Simulation summary

| Crystal | Space group | Case | Method | Remark | Result |
|---|---|---|---|---|---|
| tetragonal NdIr₂Ge₂ | P4/nmm, tetragonal | 193Ir Mössbauer spectrum | r2SCAN meta-GGA | - | mean isomer shift against Ir metal 0.12 mm/s |
| monoclinic Bi₃AsSe₃ | P2₁/m, monoclinic | holes | HSE06 with spin–orbit coupling | - | Seebeck coefficient at 300 K (doping 1e+21 per cm³) 43 μV/K |
| SrNb2O4 | Pbcm | - | r2SCAN with spin–orbit coupling | - | undoped conductivity over relaxation time (a, 600 K) 1.8e-05 ×10¹⁸ per Ω m s; undoped conductivity over relaxation time (b, 600 K) 1.7e-05 ×10¹⁸ per Ω m s; undoped conductivity over relaxation time (c, 600 K) 1.8e-05 ×10¹⁸ per Ω m s |
| orthorhombic CoRuP | Pnma, orthorhombic | - | r2SCAN with spin–orbit coupling | - | orbital moments (spins along c, Co) 0.024 μB; orbital moments (spins along c, Ru) 0.033 μB; orbital moments (spins along a, Co) 0.024 μB; orbital moments (spins along a, Ru) 0.029 μB |
| trigonal CoF₃ | P3₁21, trigonal | - | HSE06 hybrid DFT | - | calculated least direct gap 4.30 eV |
| rutile HfO2 | P42/mnm | Nb on Hf's site, in the growth that favours it most | r2SCAN with HSE06 band edges | - | formation energy with Fermi level at valence band top (charge +1) -3.31 eV; formation energy with Fermi level at valence band top (charge 0) 0.48 eV; formation energy with Fermi level at valence band top (charge -1) 4.97 eV; formation energy with Fermi level at valence band top (charge -2) 10.03 eV; formation energy with Fermi level at valence band top (charge -3) 15.40 eV |
| orthorhombic YFeAl | Amm2, orthorhombic | - | r2SCAN with spin–orbit coupling | - | magnetic anisotropy constant 0.010 MJ/m³; magnetic anisotropy energy 0.0036 meV per magnetic atom |
| rhombohedral Rb₂K₂HgP₂ | R3̄m, rhombohedral | - | r2SCAN+rVV10 | - | field gradient Vzz (Hg) -76.2 ×10²¹ V/m²; field gradient's asymmetry (Hg) 0.00; quadrupole coupling size (Hg) 713 MHz; highest NQR line (Hg) 357 MHz |
| Ti6MoFe5 | Cmmm | - | r2SCAN with spin–orbit coupling | - | orbital moments (spins along a, Mo) 0.007 μB; orbital moments (spins along c, Mo) 0.008 μB |
| monoclinic Cu₂GeSe₃(010) covered by orthorhombic ZnAs(010) | - | - | r2SCAN+rVV10 with HSE06 band edges | - | valence offset (film less substrate) 0.00 eV; conduction offset (film less substrate) 0.48 eV |
| tetragonal Zn₄MnTe₅ | I4̄, tetragonal | - | r2SCAN+rVV10 | - | rms displacement along one axis at 298 K (Zn) 0.126 Å; rms displacement along one axis at 298 K (Mn) 0.125 Å; rms displacement along one axis at 298 K (Te) 0.109 Å |
| tetragonal Hf₃Ir₅B₂ | P4/mbm, tetragonal | holes | r2SCAN with spin–orbit coupling | The undoped crystal's own electrons and holes change the coefficient by 10 μV/K or more up to 10²¹ per cm³ at 300 K, up to 10²¹ at 600 K and up to 10²¹ at 900 K, and the second set's often at heavier doping and lower temperature too. Those values, of which some even have their sign reversed, hang on the overlap, and on giving electrons and holes the same relaxation time. r2SCAN can close a real gap. HSE06 gives these bands no gap | Seebeck coefficient at 600 K (doping 1e+21 per cm³) -3 μV/K |
| tetragonal Rh₄IrPt₄ | I4/mmm, tetragonal | - | r2SCAN meta-GGA | - | field gradient Vzz (Ir) 0.75 ×10²¹ V/m²; field gradient's asymmetry (Ir) 0.00; quadrupole coupling size (Ir) 14.9 MHz; highest NQR line (Ir) 7.43 MHz |
| triclinic BiNbO₄ | P1̄, triclinic | native Nb interstitial (Nbᵢ), in the growth that favours it most | r2SCAN with HSE06 band edges | further charges may be stable | formation energy with Fermi level at valence band top (charge +5) -8.28 eV; formation energy with Fermi level at valence band top (charge +4) -5.68 eV; formation energy with Fermi level at valence band top (charge +3) -2.89 eV; formation energy with Fermi level at valence band top (charge +2) 0.14 eV; formation energy with Fermi level at valence band top (charge +1) 3.06 eV; formation energy with Fermi level at valence band top (charge 0) 6.12 eV |
| orthorhombic Ir₂Cu₃Zn₃ | Pmmm, orthorhombic | - | r2SCAN meta-GGA | - | field gradient Vzz (Ir) 3.41 ×10²¹ V/m²; field gradient's asymmetry (Ir) 0.32; quadrupole coupling size (Ir) 67.3 MHz; highest NQR line (Ir) 34.2 MHz |
| monoclinic Ba₂GaGeN | P2₁/m, monoclinic | Ba-site La (La(Ba)), site 2e at 0.2 0.25 0.96, in the growth that favours it most | r2SCAN+rVV10 with HSE06 band edges | further charges may be stable | formation energy with Fermi level at valence band top (charge +1) -0.10 eV; formation energy with Fermi level at valence band top (charge 0) 0.27 eV |